DFT results

| Crystal | Space group | Case | Functional | Remark | Workfunction [eV] | observed |
|---|---|---|---|---|---|---|
| L12 PdNi3 | - | (111) surface, film 6.3 angstroms in thickness | PBE | - | 5.01 | - |
| NbWTe4 | - | two-dimensional crystal | r2SCAN | - | 5.06 | - |
| InSbTe3 | R3m | sheet, 2 layers | PBE+D3(BJ) | doubtful | 4.50 | - |
| MnP-type NiSi | Pnma | (001) surface, 8.3 Å film | RPBE | - | 4.30 | NiSi (Pnma): work function = 4.82 eV |
| V | Im-3m, No. 229 | (311) surface, film 5.0 angstroms in thickness | PBEsol | - | 3.27 | V (bcc, Im-3m): work function = 4.3 eV (photoelectric emission) |
| ordered Zr0.5Ti0.5Si | Pmn21, No. 31 | (100) surface, film 5.6 angstroms in thickness | r2SCAN | - | 3.89 | - |
| B11 ZrAg | P4/nmm, No. 129 | (001) surface, film 13.1 angstroms in thickness | PBEsol | - | 4.06 | - |
| L10 MnGa | P4/mmm, No. 123 | (101) surface, film 10.9 angstroms in thickness | PBE | - | 4.52 | - |
| AuCuSn2 | - | (10-10)-cut slab, ca. 7 Å thick, outermost tin exchanged for indium | revPBE | - | 3.73 | - |
| WZrSi2 | Pmc21 | (010) surface, 5.0 Å film | PBE | - | 4.01 | - |
| MgYGa | P-62m, No. 189 | (10-10) surface, film 18.5 angstroms in thickness | PBEsol | - | 3.24 | - |
| TaMnGe4 | C2/m | (100) surface, 16.3 Å film | LDA | - | 4.89 | - |
| tetragonal rutile VO2 | - | (100) surface, film 9.1 angstroms in thickness | LDA | - | 5.89 | VO2 (P21/c): work function = 4.81 eV |
| ZrPtSi | Pnma, No. 62 | (010) surface, film 7.8 angstroms in thickness | AM05 | - | 4.12 | - |
| cubic ScN | - | (001) surface, film 11.2 angstroms in thickness | PBE | - | 3.52 | - |
| TiRuO4 | Cmmm, No. 65 | (010) surface, film 13.2 angstroms in thickness | PBEsol | - | 5.67 | - |
| Ru | - | (0001)-cut slab, ca. 11 Å thick, outermost ruthenium exchanged for iridium | BLYP | - | 5.12 | - |
| CaBGeP | P4/nmm, No. 129 | (100) surface, film 4.0 angstroms in thickness | LDA | - | 4.10 | - |
| Ti5Nb | Cm, No. 8 | (010) surface, film 4.3 angstroms in thickness | PBE | - | 3.41 | - |
| MoGeSi | Cmmm, No. 65 | (010) surface, film 12.1 angstroms in thickness | PBE | - | 4.36 | - |
| AgInSn | P3m1 | (11-20) surface, 5.2 Å film | r2SCAN+D3(BJ) | doubtful | 4.28 | - |
| Mn3Ir | - | (0001)-cut slab, roughly 8 angstroms thick | PBEsol | - | 5.13 | - |
| HfTiSi2 | Pmn21 | (100) surface, 7.4 Å film | PW91 | - | 3.79 | - |
| Fe3CoNi2 | C2/m, No. 12 | (010) surface, film 7.2 angstroms in thickness | PBE | - | 4.60 | - |